Simulation summary

V4C2AsP (P-3m1), 2 + 2 superlattice by r2SCAN meta-GGA => DOS within ~0.4 eV of E_F 0.492 states/eV per atom
L10 CuNi (P4/mmm), 1 + 1 superlattice by rSCAN (remark: doubtful) => DOS within ~0.4 eV of E_F 1.101 states/eV per atom
Pd2GeSi (Pmc21) by DFT-LDA => DOS within ~0.4 eV of E_F 0.273 states/eV per atom
Cu₂MgSn (P6₃/mmc) by DFT (PBEsol) => DOS within ~0.4 eV of E_F 0.265 states/eV per atom
S₂Se₂SnV (P3m1), 2 + 2 superlattice by DFT (PBE) => DOS within ~0.4 eV of E_F 0.469 states/eV per atom, spin polarization ratio near the Fermi energy 70.88 %, maximum atom-resolved spin moment 1.522 μB
rock-salt HfN (Fm-3m) by DFT (PBE) => DOS within ~0.4 eV of E_F 0.305 states/eV per atom
fcc lanthanum metal (Fm3̄m) by DFT (PBEsol) => DOS within ~0.4 eV of E_F 1.612 states/eV per atom, isotropically averaged Drude plasma energy 5.868 eV, ρ_0λ averaged over transport directions 7.266 10⁻¹⁶ Ω m²
S₂Se₂SnTa (Pm), 1 + 1 superlattice by r2SCAN meta-GGA => DOS within ~0.4 eV of E_F 0.297 states/eV per atom